Calculated properties

Calculations on an O atom (bonded to 4 Zn at 1.88 to 1.99 Å) (the lower in coupling of 2 such) in amorphous indium-zinc oxide (1:3 In:Zn) (quenched structure 6, no defects) with r2SCAN (remark: such values missed their lab check; a learned potential made the glass) yield a quadrupole coupling C_Q of ¹⁷O of -1.47 MHz and a field-gradient asymmetry η of 0.45.
Calculations on an O atom (bonded to 1 In and 3 Zn at 1.99 to 2.18 Å) in amorphous indium-zinc oxide (1:1 In:Zn) (quenched structure 6, no defects) with HSE06 on r²SCAN geometries (remark: such values missed their lab check; a learned potential made the glass) yield a quadrupole coupling C_Q of ¹⁷O of 3.52 MHz.
Calculations on an O atom (bonded to 2 In and 2 Zn; 2.92 Å from the defect) at an O vacancy holding one H (charge +1; as H on metal; the missing O was bonded to 4 In; nearest metals In at 2.0 Å, In at 2.0 Å, In at 2.3 Å, In at 3.6 Å and In at 3.6 Å) in amorphous In-Ga-Zn oxide (In:Ga:Zn = 5:1:3) with r2SCAN (remark: such values missed their lab check; a learned potential made the glass) yield a quadrupole coupling C_Q of ¹⁷O of 2.66 MHz and a field-gradient asymmetry η of 0.15.
Calculations on an O atom (bonded to 2 In and 1 Ga; 3.98 Å from the defect) at interstitial H (charge +1; as a hydroxyl; nearest metals In at 2.5 Å, Zn at 2.5 Å, Zn at 2.5 Å, Ga at 2.8 Å and Zn at 3.1 Å) in InGaZnO4 (amorphous) with LAK on r²SCAN geometries (remark: such values missed their lab check; a learned potential made the glass) yield a quadrupole coupling C_Q of ¹⁷O of 4.37 MHz.
Calculations on an O atom (bonded to 2 Ga and 1 Zn; 3.49 Å from the defect) at interstitial H (charge +1; as a hydroxyl; nearest metals Zn at 2.4 Å, Zn at 2.5 Å, Ga at 2.6 Å, Zn at 2.7 Å and Ga at 3.0 Å) in amorphous gallium-zinc oxide (2:1 Ga:Zn) with LAK on r²SCAN geometries (remark: such values missed their lab check; a learned potential made the glass; includes a lasting rearrangement of the glass) yield a quadrupole coupling C_Q of ¹⁷O of 5.19 MHz.
Calculations on an O atom (bonded to 4 In; 2.95 Å from the defect) at an O vacancy with one H 3.1 Å away (charge -1; as H on metal; the missing O was bonded to 3 In; the metals nearest to the vacant site are In at 1.5 Å, In at 2.1 Å, In at 2.4 Å, Zn at 2.4 Å and In at 3.6 Å) in amorphous indium-zinc oxide (2:1 In:Zn) with HSE06 on r²SCAN geometries (remark: such values missed their lab check; a learned potential made the glass; it may ionize in a larger cell; metals trap two of the electrons, and in HSE06 such forms are almost never as stable as charge +1; includes a lasting rearrangement of the glass) yield a quadrupole coupling C_Q of ¹⁷O of -2.18 MHz.
Calculations on an O atom (bonded to 3 Ga at 1.82 to 2.02 Å) in Ga2O3 (amorphous) (quenched structure 8, no defects) with HSE06 on r²SCAN geometries (remark: such values missed their lab check; a learned potential made the glass; the sign means little, as η is near 1) yield a quadrupole coupling C_Q of ¹⁷O of 5.00 MHz.
Calculations on an O atom (bonded to 2 Ga and 1 Zn at 1.83 to 1.95 Å) in amorphous gallium-zinc oxide (5:1 Ga:Zn) (quenched structure 7, no defects) with HSE06 on r²SCAN geometries (remark: such values missed their lab check; a learned potential made the glass) yield a quadrupole coupling C_Q of ¹⁷O of 5.33 MHz.
With r2SCAN, we obtain for an O atom (bonded to 1 In, 1 Ga and 1 Zn at 1.82 to 2.17 Å) in amorphous oxide with a metal composition of In:Ga:Zn = 1:3:6 (quenched structure 8, no defects) (remark: such values missed their lab check; a learned potential made the glass) a quadrupole coupling C_Q of ¹⁷O of 5.39 MHz and a field-gradient asymmetry η of 0.72.
Calculations on an O atom (bonded to 1 In, 1 Ga and 1 Zn; 3.14 Å from the defect) at an O vacancy with one H 2.6 Å away (charge -1; as H on metal; the missing O was bonded to 3 In; the metals nearest to the vacant site are In at 1.5 Å, In at 2.0 Å, In at 2.3 Å, Ga at 3.1 Å and Zn at 3.2 Å) in amorphous oxide with a metal composition of In:Ga:Zn = 2:3:1 with HSE06 on r²SCAN geometries (remark: such values missed their lab check; a learned potential made the glass; metals trap two of the electrons, and in HSE06 such forms are almost never as stable as charge +1) yield a quadrupole coupling C_Q of ¹⁷O of 3.44 MHz.
Calculations on an O atom (bonded to 2 Ga and 2 Zn; to 3 Ga and 1 Zn without the defect; 1.51 Å from the defect) at an O vacancy holding one H (charge +1; as H on metal; the missing O was bonded to 1 Ga and 3 Zn; nearest metals Zn at 2.0 Å, Zn at 2.0 Å, Ga at 2.1 Å, Zn at 2.1 Å and Ga at 3.2 Å) in amorphous Ga-Zn oxide (Ga:Zn = 1:1) with r2SCAN (remark: such values missed their lab check; a learned potential made the glass) yield a quadrupole coupling C_Q of ¹⁷O of -3.89 MHz and a field-gradient asymmetry η of 0.57.
With r2SCAN, we obtain for an O atom (bonded to 1 In and 2 Ga; 3.70 Å from the defect) at interstitial H (charge +1; as a hydroxyl; nearest metals Ga at 2.3 Å, Ga at 2.5 Å, In at 2.7 Å, In at 2.8 Å and Ga at 3.3 Å) in amorphous In-Ga oxide (In:Ga = 1:1) (remark: such values missed their lab check; a learned potential made the glass; includes a lasting rearrangement of the glass) a quadrupole coupling C_Q of ¹⁷O of 3.88 MHz and a field-gradient asymmetry η of 0.62.
With HSE06 on r²SCAN geometries, we obtain for an O atom (bonded to 3 In and 1 Ga; 2.49 Å from the defect) at an O vacancy with one H 4.3 Å away (charge -1; as H on metal; the missing O was bonded to 2 In and 1 Ga; the metals nearest to the vacant site are In at 1.8 Å, In at 2.0 Å, In at 2.2 Å, In at 2.3 Å and In at 3.8 Å) in amorphous In-Ga oxide (In:Ga = 2:1) (remark: such values missed their lab check; a learned potential made the glass; it may ionize in a larger cell; metals trap two of the electrons, and in HSE06 such forms are almost never as stable as charge +1; the sign means little, as η is near 1) a quadrupole coupling C_Q of ¹⁷O of 1.08 MHz.
With HSE06 on r²SCAN geometries, we obtain for an O atom (bonded to 1 In and 3 Zn at 1.96 to 2.21 Å) in amorphous indium-zinc oxide (1:2 In:Zn) (quenched structure 5, no defects) (remark: such values missed their lab check; a learned potential made the glass) a quadrupole coupling C_Q of ¹⁷O of -1.99 MHz.
Calculations on an O atom (bonded to 2 In and 1 Ga; 3.93 Å from the defect) at interstitial H (charge +1; as a hydroxyl; nearest metals Ga at 2.3 Å, In at 2.7 Å, Ga at 3.1 Å, In at 3.3 Å and Ga at 3.3 Å) in amorphous indium-gallium oxide (1:2 In:Ga) with r2SCAN (remark: such values missed their lab check; a learned potential made the glass) yield a quadrupole coupling C_Q of ¹⁷O of 4.78 MHz and a field-gradient asymmetry η of 0.45.
With r2SCAN, we obtain for an O atom (bonded to 1 In, 1 Ga and 2 Zn; to 1 In, 1 Ga and 1 Zn without the defect; 3.97 Å from the defect) at interstitial H (charge -1; as H on metal; nearest metals Ga at 1.6 Å, Zn at 2.2 Å, Zn at 2.6 Å, Ga at 3.1 Å and Ga at 3.2 Å) in amorphous oxide with a metal composition of In:Ga:Zn = 1:2:1 (remark: such values missed their lab check; a learned potential made the glass; usually not the lowest form at this charge; includes a lasting rearrangement of the glass) a quadrupole coupling C_Q of ¹⁷O of 4.75 MHz and a field-gradient asymmetry η of 0.52.
Calculations on an O atom (bonded to 1 Ga and 2 Zn; 2.56 Å from the defect) at interstitial H (charge -1; as a hydroxyl; nearest metals Ga at 2.3 Å, Ga at 2.5 Å, Ga at 2.5 Å, Zn at 3.0 Å and Zn at 3.5 Å) in amorphous gallium-zinc oxide (1:2 Ga:Zn) with LAK on r²SCAN geometries (remark: such values missed their lab check; a learned potential made the glass; metals trap two of the electrons, and in HSE06 such forms are almost never as stable as charge +1) yield a quadrupole coupling C_Q of ¹⁷O of 4.23 MHz.
Calculations on an O atom (bonded to 1 In and 2 Ga; 2.47 Å from the defect) at an O vacancy (charge +2; the missing O was bonded to 1 In and 2 Ga; nearest metals In at 2.3 Å, Ga at 2.5 Å, Ga at 2.9 Å, Ga at 3.1 Å and Ga at 3.3 Å) in amorphous indium-gallium oxide (1:5 In:Ga) with LAK on r²SCAN geometries (remark: such values missed their lab check; a learned potential made the glass; includes a lasting rearrangement of the glass) yield a quadrupole coupling C_Q of ¹⁷O of 6.04 MHz.
Calculations on an O atom (bonded to 2 In and 1 Ga; 2.75 Å from the defect) at an O vacancy holding one H (charge -1; as H on metal; the missing O was bonded to 1 In and 2 Ga; nearest metals In at 1.7 Å, Ga at 1.9 Å, Ga at 1.9 Å, Ga at 3.2 Å and Ga at 3.6 Å) in amorphous In-Ga-Zn oxide (In:Ga:Zn = 1:4:1) with LAK on r²SCAN geometries (remark: such values missed their lab check; a learned potential made the glass; metals trap two of the electrons, and in HSE06 such forms are almost never as stable as charge +1) yield a quadrupole coupling C_Q of ¹⁷O of 5.70 MHz.
Calculations on an O atom (bonded to 2 In and 1 Ga; 3.62 Å from the defect) at an O vacancy holding two H (charge +2; as one H on metal and a hydroxyl; the missing O was bonded to 3 In and 1 Ga; nearest metals Ga at 2.0 Å, In at 2.1 Å, In at 2.2 Å, In at 2.4 Å and In at 3.6 Å) in amorphous indium-gallium oxide (3:1 In:Ga) with HSE06 on r²SCAN geometries (remark: such values missed their lab check; a learned potential made the glass) yield a quadrupole coupling C_Q of ¹⁷O of 4.45 MHz.
With LAK on r²SCAN geometries, we obtain for an O atom (bonded to 3 In and 1 Zn; 3.82 Å from the defect) at two interstitial H from a split H2 (charge 0; as one H on metal and a hydroxyl; the metals nearest to either H are In at 1.8 Å, Zn at 2.3 Å, Zn at 2.4 Å, In at 2.8 Å and In at 2.8 Å) in amorphous indium-zinc oxide (5:1 In:Zn) (remark: such values missed their lab check; a learned potential made the glass) a quadrupole coupling C_Q of ¹⁷O of -2.64 MHz.
With HSE06 on r²SCAN geometries, we obtain for an O atom (bonded to 2 In and 2 Zn; 2.94 Å from the defect) at interstitial H (charge -1; as H on metal; nearest metals Zn at 1.6 Å, In at 2.6 Å, Zn at 2.7 Å, Ga at 3.1 Å and Zn at 3.1 Å) in amorphous oxide with a metal composition of In:Ga:Zn = 5:1:6 (remark: such values missed their lab check; a learned potential made the glass; usually not the lowest form at this charge; includes a lasting rearrangement of the glass) a quadrupole coupling C_Q of ¹⁷O of 2.97 MHz.
Calculations on an O atom (bonded to 1 In, 1 Ga and 1 Zn; 2.82 Å from the defect) at an O vacancy holding one H (charge +1; as H on metal; the missing O was bonded to 1 Ga and 3 Zn; nearest metals Zn at 1.8 Å, Zn at 1.8 Å, Zn at 2.2 Å, Ga at 2.7 Å and Zn at 3.3 Å) in amorphous oxide with a metal composition of In:Ga:Zn = 1:1:2 with r2SCAN (remark: such values missed their lab check; a learned potential made the glass) yield a quadrupole coupling C_Q of ¹⁷O of 3.86 MHz and a field-gradient asymmetry η of 0.53.
Calculations on an O atom (bonded to 2 In, 1 Ga and 1 Zn; to 3 In and 1 Ga without the defect; 2.03 Å from the defect) at an O vacancy holding two H (charge 0; as two H on metals; the missing O was bonded to 2 Ga and 1 Zn; nearest metals Ga at 1.6 Å, Ga at 2.1 Å, Zn at 2.1 Å, Ga at 3.2 Å and In at 3.5 Å) in amorphous oxide with a metal composition of In:Ga:Zn = 10:1:1 with LAK on r²SCAN geometries (remark: such values missed their lab check; a learned potential made the glass; includes a lasting rearrangement of the glass) yield a quadrupole coupling C_Q of ¹⁷O of -2.24 MHz.